Computed values

formula & space group & system & functional & remark & result \\
\hline
ZrSiO$_{4}$ (zirconium(IV) silicate) & #141 & nickel interstitial defect ($\mathrm{Ni_{i}}$) & DD-RSH-CAM & a lower state may be missing; this method missed its lab check on levels & ZPL energy for hole capture by the +1 charge state 5.58 eV; d$_{FC}$ (hole capture, initial charge state +1) 1.47 eV; mean phonon energy ħω for hole capture at q = +1 67 meV; lower bound on the HR factor for hole capture at charge +1 21.9; classical barrier for nonradiative hole capture in charge state +1 2.87 eV; emission maximum assuming radiative hole capture by a center of charge +1 4.11 eV \\
Zn$_{2}$SnO$_{4}$ (dizinc stannate) & #91 & nitrogen interstitial defect ($\mathrm{N_{i}}$) & DD-RSH-CAM & a lower state may be missing; this method missed its lab check on levels & ZPL energy for hole capture by the +1 charge state 2.70 eV; d$_{FC}$ (hole capture, initial charge state +1) 2.43 eV; mean phonon energy ħω for hole capture at q = +1 87 meV; classical barrier for nonradiative hole capture in charge state +1 0.01 eV \\
HfZrO4 & Cmmm & Sc on Zr's site & r2SCAN with HSE06 band edges + a polaron self-interaction correction & a charge may not be stable; this method missed its lab check on levels & zero-phonon line (ZPL) for electron capture at q = 0 4.71 eV; relaxation energy for electron capture in charge state 0 1.25 eV; mean phonon energy ħω for electron capture at q = 0 51 meV; Huang–Rhys factor (lower bound) for electron capture in the 0 charge state 24.4; classical barrier height E$_{b}$ for radiationless electron capture at defect charge 0 2.40 eV; emission FWHM at 300 K for electron capture in charge state 0 0.68 eV \\
rhombohedral barium metatitanate & #160 & zinc interstitial defect ($\mathrm{Zn_{i}}$) & DD-RSH-CAM & a lower state may be missing; this method missed its lab check on levels & ZPL energy for hole capture by the +1 charge state 3.71 eV; d$_{FC}$ (hole capture, initial charge state +1) 1.20 eV; mean phonon energy ħω for hole capture at q = +1 79 meV; lower bound on the HR factor for hole capture at charge +1 15.3; classical barrier for nonradiative hole capture in charge state +1 1.31 eV; emission maximum assuming radiative hole capture by a center of charge +1 2.51 eV \\